Computed values

Compound  Symmetry  Case  Method  Result
Li2Cd5O5  C2/m, no. 12  (101) slab  r2SCAN meta-GGA  workfunction 3.63 eV
columbite-type zinc metavanadate  -  -  r2SCAN+U  ΔHf -2.20 eV per atom
copper aluminum telluride  I-42d, no. 122  -  a photodiode's simulation (drift-diffusion, with HSE06's gap and AMSET on r2SCAN's bands)  PD bandwidth 42.62 GHz; bandwidth-efficiency product (BEP) 5.09 GHz; photodiode saturation current density 10335.6 A/cm²; quantum efficiency η at λ = 580 nm 12 %
wolframite-type ScTaO4  P2/c  temperature: 300  Boltzmann equation in the hybrid HSE06  direction-averaged lattice thermal conductivity κ_lat at 300 K from the HSE06 phonon BTE 9.67 W/mK; LTC in the most thermally resistive direction at 300 K from the phonon Boltzmann equation at the HSE06 level 7.01 W/mK; max/min LTC anisotropy at 300 K (DFT-HSE06 + BTE) 1.72; mode-averaged relative phonon linewidth ⟨Γ/ω⟩ (HSE06 + BTE, 300 K) 1.55 %; off-diagonal share of the lattice thermal conductivity at 300 K in an HSE06 BTE calculation 4.02 %
NaGaTe2  I4/mcm, no. 140  (301) slab  r2SCAN+rVV10  surface energy 0.37 J m⁻²
stannite Cu2ZnSiTe4  I-42m, no. 121  -  r2SCAN meta-GGA  highest principal lattice thermal conductivity (LTC) at 300 K from an r2SCAN phonon BTE calculation 9.22 W/mK
BiInTe2  R-3m  (10-17) surface  r2SCAN+rVV10  surface energy 0.38 J m⁻²
KAg2AsO4  I-42m  gap: HSE06, wavelength: 589, thickness: 500  an independent-particle absorption spectrum (r2SCAN, shifted to HSE06's gap)  computed absorption onset offset E_onset − Eg 1.01 eV; refractive index at a wavelength of 589 nm 1.93; birefringence at 589 nm 0.037